Calculations on triclinic Sn4GeS4Se6 (No. 1) with rVV10 yield a computed HOMO-LUMO energy gap ΔEHL of 0.158 eV.
With DFT-PBEsol, we obtain for monoclinic NiMg8B31 (No. 8) a computed HOMO-LUMO energy gap ΔEHL of 0.000 eV.
With rVV10, we obtain for Ga substituting for Si in SiTe (Cmc21) (1 in 24) a computed HOMO-LUMO energy gap ΔEHL of 0.000 eV.
With DFT-r2SCAN, we obtain for Cd substituting for In in InGaAsSb (P3m1) (1 in 9) a computed HOMO-LUMO energy gap ΔEHL of 0.000 eV.
With DFT (LDA), we obtain for Ge substituting for As in Li3YAs2 (C2/m) (1 in 8) a computed HOMO-LUMO energy gap ΔEHL of 0.000 eV.
With DFT-PBEsol, we obtain for trigonal Al2Ga2P3Sb (No. 156) a computed HOMO-LUMO energy gap ΔEHL of 0.000 eV.
Calculations on FeSb4 (C2221) with DSH yield a computed HOMO-LUMO energy gap ΔEHL of 0.177 eV.
Calculations on monoclinic Ga7P3As2Sb2 (No. 8) with HSE12s yield a computed HOMO-LUMO energy gap ΔEHL of 0.104 eV.
With DFT-PBEsol, we obtain for the Ni_Zn defect in tetragonal ZnO (No. 108) (site fraction 1/16) a computed HOMO-LUMO energy gap ΔEHL of 0.000 eV.
With WC, we obtain for the neutral Ni_i defect in trigonal RhNiKCl6 (No. 149) (27-atom supercell) a computed HOMO-LUMO energy gap ΔEHL of 0.150 eV.
With rVV10, we obtain for S substituting for C (site 1 of 2) in graphite (C) (P63/mmc) (1 in 48) a computed HOMO-LUMO energy gap ΔEHL of 0.000 eV.
With DFT-r2SCAN, we obtain for the C_N defect (next to 4 Sc and 2 Y) in orthorhombic Sc2YN3 (No. 59) (8.33% C substitution) (remark: doubtful: the moment doesn't fit the electron count, so bands are partly filled on this k-mesh) a computed HOMO-LUMO energy gap ΔEHL of 0.000 eV.